Computed values

* Ta2N in P-31m, interstitial C, C takes a site of N and pushes that atom out, under 1 bar each of CH4 and H2, if no compound forms: r²SCAN (remark: not checked against measurements; the lowest interstitial has a host atom off its site, which may take a high barrier to reach; in the undisturbed crystal it would dissolve less, bind to vacancies more strongly and perhaps move faster) base-10 logarithm of the solid solubility of carbon at 100 °C in atoms per matrix atom -3.1
* orthorhombic molybdenum mononitride in Pnma, interstitial carbon atom, host N forced off its site and replaced there by C, exposed to 1 bar CH₄ + 1 bar H₂, compound formation suppressed: RPBE on rescaled r2SCAN geometries (remark: not checked against measurements; the defect's cell may have distorted, which slightly raises its energy) base-10 logarithm of the solid solubility of carbon at 100 °C in atoms per matrix atom -50.5, base-10 logarithm of the solid solubility of carbon at 400 °C in atoms per matrix atom -25.6, base-10 logarithm of the solid solubility of carbon at 800 °C in atoms per matrix atom -13.8
* tetragonal Ta₄N₃ in I4/mmm, interstitial carbon atom, in 1 bar CH₄ + 1 bar H₂, provided no compound precipitates: PBEsol on rescaled r2SCAN geometries (remark: not checked against measurements; beyond the dilute limit, so only a formal value) base-10 logarithm of the solid solubility of carbon at 100 °C in atoms per matrix atom -1.4, base-10 logarithm of the solid solubility of carbon at 400 °C in atoms per matrix atom 1.1, base-10 logarithm of the solid solubility of carbon at 800 °C in atoms per matrix atom 2.5
* Ti2AlN in P63/mmc, interstitial C, C takes a site of N and pushes that atom out, under 1 bar each of CH4 and H2, if no compound forms: RPBE on rescaled r2SCAN geometries (remark: not checked against measurements; the lowest interstitial has a host atom off its site, which may take a high barrier to reach; in the undisturbed crystal it would dissolve less, bind to vacancies more strongly and perhaps move faster) base-10 logarithm of the solid solubility of carbon at 100 °C in atoms per matrix atom -15.2, base-10 logarithm of the solid solubility of carbon at 400 °C in atoms per matrix atom -6.1
* tetragonal iridium oxide in P4₂/mnm, interstitial carbon atom, host O forced off its site and replaced there by C, exposed to 1 bar CH₄ + 1 bar H₂, compound formation suppressed: r²SCAN (remark: not checked against measurements) base-10 logarithm of the solid solubility of carbon at 100 °C in atoms per matrix atom -61.2, base-10 logarithm of the solid solubility of carbon at 400 °C in atoms per matrix atom -31.5, base-10 logarithm of the solid solubility of carbon at 800 °C in atoms per matrix atom -17.5
* Pd2Si in P-62m, interstitial C, under 1 bar each of CH4 and H2, if no compound forms: r2SCAN+rVV10 on rescaled r2SCAN geometries (remark: not checked against measurements) base-10 logarithm of the solid solubility of carbon at 100 °C in atoms per matrix atom -40.2, base-10 logarithm of the solid solubility of carbon at 400 °C in atoms per matrix atom -20.2, base-10 logarithm of the solid solubility of carbon at 800 °C in atoms per matrix atom -10.6
* hexagonal hafnium in P6₃/mmc, interstitial carbon atom, in 1 bar CH₄ + 1 bar H₂, provided no compound precipitates: RPBE on rescaled r2SCAN geometries (remark: the same calculation in r2SCAN missed its lab check on heats of solution; beyond the dilute limit, so only a formal value) base-10 logarithm of the solid solubility of carbon at 100 °C in atoms per matrix atom 16.2, base-10 logarithm of the solid solubility of carbon at 400 °C in atoms per matrix atom 11.3, base-10 logarithm of the solid solubility of carbon at 800 °C in atoms per matrix atom 9.3